Within PBEsol, FeCoAl2 in P4/mmm is found to have a density of states within about 0.2 eV of the Fermi level of 0.736 states/eV per atom, a mean Fermi velocity of 2.829 10⁵ m/s, a spin polarisation near the Fermi level of -56.66 % and a largest spin moment on one atom of 0.557 μB. SrTiN₂O₈ in No. 15 (biaxially strained by -1.2% in the (100) plane) was studied in PBEsol, where its hole mass (harmonic mean over directions) equals 1.477 m_e, its energy relative to the unstrained cell equals 2.146 meV/atom and its mean in-plane stress, positive in tension equals -2.125 GPa.